First-principles data

With HSE06, we obtain for a film with its surfaces parallel to the (11$\bar{2}$0) planes of Cu$_3$NiCo (≈7 Å thick, Co → Pt substitution at the outermost Co sites) (remark: doubtful) a work function of 4.4 eV.
Calculations on GaCr$_2$C(11$\bar{2}$0) (R$\bar{3}$m) (t$_{film}$ = 4.3 Å) with PBEsol (remark: doubtful: differences from other cells or methods may come from unequal k-meshes, smearings or other settings) yield a largest spin moment on one atom of 1.071 μB.
With PBEsol, we obtain for LaPtAuAl2 (P4/nmm) an energy of formation of -0.9 eV per atom.
With LDA, we obtain for Sn substituting for In (9-fold site) in AgIn5 (I4/mcm) (1 in 20) a density of states within about 0.4 eV of the Fermi level of 0.430 states/eV per atom.
With LDA, we obtain for InTa$_4$C$_3$ (P6$_3$/mmc) a density of states within about 0.4 eV of the Fermi level of 0.281 states/eV per atom.
Calculations on a neutral H interstitial in Ba3Cu3Si2 (R-3m) (32-atom cell, from the pure elements) with r²SCAN+SOC (remark: doubtful: it includes the strain energy of another functional's geometry) yield a defect formation energy of -0.2 eV.
Calculations on a neutral Al vacancy in PtAuAl4 (P4/mmm) (24-atom cell) with MS-B86bl yield a density of states within about 0.4 eV of the Fermi level of 0.344 states/eV per atom.
Calculations on HfZrS3Te (P2/m) with HSE06+D3(BJ) yield a calculated gap between filled and empty levels of 0.000 eV.
With EV93, we obtain for BeLiAs(11$\bar{2}$0) (P6$_3$mc) (t$_{film}$ = 7.7 Å) an electron affinity of 2.6 eV.
With optB88-vdW, we obtain for Au substituting for Ni (next to 12 Ni) in Fe3Ni13 (P-6m2) (1 in 39) a density of states within about 0.4 eV of the Fermi level of 1.048 states/eV per atom, a spin polarisation near the Fermi level of -54.39 %, a net spin moment of the cell of 46.51 μB and a largest spin moment on one atom of 2.773 μB.
Calculations on a Pt-for-Ir substitution in Bi$_2$IrSc$_4$ (C2/c) (1/4 substitution) with r²SCAN+D3(BJ) yield a substitution energy of -0.5 eV.
Calculations on a P-for-C substitution (site 2 of 4) in Ti$_2$Hf$_5$C$_7$ (P$\bar{1}$) (1/14 substitution) with r2SCAN yield a lattice constant a of 3.259 Å, a lattice constant b of 7.295 Å, a lattice constant c of 7.984 Å, a mean distance from the doped site to its 6 nearest neighbours of 2.444 Å and a change in volume per atom of 3.262 %.
With WC, we obtain for AuPtCa$_4$(001) (C2/c) (t$_{film}$ = 10.9 Å) a work function of 2.0 eV.
With PBEsol, we obtain for the (110) surface of Hf2CN (P4/nmm) (9.1 Å film) (remark: doubtful) a work function of 3.0 eV.
With HSE06, we obtain for CdZnZr$_4$O (P$\bar{1}$) a calculated band gap of 0.0 eV.
Calculations on Cl substituting for Br (next to 3 Na and 3 Sn) in a sheet of NaSnBr3 (1 in 12) with r²SCAN+D3(BJ)+SOC yield an ionization potential of 6.5 eV.
Calculations on IrCr(110) (P4/mmm) (t$_{film}$ = 9.3 Å) with r2SCAN (remark: doubtful: the cells may be in different spin or electronic states, so their differences needn't come from the stated change) yield a density of states within about 0.2 eV of the Fermi level of 0.960 states/eV per atom.
Calculations on a Cu-for-Ge substitution in Al$_3$ZnCa$_3$Ge$_2$ (P31m) (1/6 substitution) with LDA (remark: doubtful: it includes the strain energy of another functional's geometry) yield a substitution energy of 1.2 eV.
Calculations on SnPt$_3$SeS$_7$ (P1) with r²SCAN+D3(BJ) yield a calculated widest gap near the Fermi level of 0.906 eV and a calculated gap between filled and empty levels of 0.906 eV.
Calculations on a neutral Ta antisite on the W site (next to 3 Mo, 4 Ta and 1 W) in Mo$_2$W$_4$Ta$_3$ (P$\bar{3}$m1) (36 atoms per supercell) with PBEsol yield a density of states within about 0.4 eV of the Fermi level of 0.540 states/eV per atom.
With PBEsol, we obtain for the (100) surface of YAgSe2 (P-421m) (9.9 Å film) a surface energy of 0.6 J/m².
With r²SCAN+rVV10, we obtain for MoK$_2$O$_2$S$_2$(001) (C2/c) (t$_{film}$ = 12.3 Å) an ionization potential of 6.0 eV.
Calculations on LaKS$_2$(11$\bar{2}$0) (R$\bar{3}$m) (t$_{film}$ = 10.6 Å) with TASK yield an electron affinity of 0.9 eV.
With BEEF-vdW, we obtain for an As-for-Ag substitution in AlAgS$_2$ (P3m1) (1/9 substitution) (remark: doubtful: it includes the strain energy of another functional's geometry) a substitution energy of 1.5 eV.